Calculated properties

Compound  Symmetry  Case  Method  Remark  Result
Ag3AlGa2O6  C2/m  -  PBEsol+D3(BJ)  doubtful: it includes the strain energy of another functional's geometry  formation energy from the elements -1.58 eV per atom
Ga₂In₂PSb₃  Cm, monoclinic  pressure: 6 GPa  DFT-r2SCAN  -  longest Ga–neighbour distance in the first coordination sphere 2.602 Å; volume change -8.677 %
CoCrCu₂O₄  C2/m, monoclinic  -  DFT-r2SCAN  -  formation energy from the elements -1.43 eV per atom
NaO₄Se  P1̄, triclinic  -  DFT-PBEsol  -  elastic Debye temperature θ_D 282.1 K
Al₂LuSi₂  P3̄m1, trigonal  -  DFT-HSE06  without LO-TO splitting  highest optical phonon frequency at Γ 391 cm^-1
Al₆As₂PSb₃  P3m1, trigonal  (0001) plane strained biaxially by +1.5%  PET-OMat-S (machine-learned potential)  -  directionally averaged lattice thermal conductivity κ_L at 300 K 18.31 W m⁻¹ K⁻¹; basal-plane (⊥ c) lattice thermal conductivity at T = 300 K 21.75 W m⁻¹ K⁻¹; κ_L along the c axis at 300 K 11.43 W m⁻¹ K⁻¹; direction-averaged lattice contribution to the thermal conductivity at 300 K with every element isotopically pure 18.50 W m⁻¹ K⁻¹
Ti2ZnGe3  Amm2  +2% biaxial strain in the (100) plane, other dimensions held  TASK  -  DOS near E_F (about ±0.2 eV) 0.452 states/eV per atom
Cd3Ga3Sb3SeS2  Cm  -  DFT-PBEsol  doubtful: it relaxed to a cell whose proportions differ from the given one's by over 8%  formation energy from the elements -0.36 eV per atom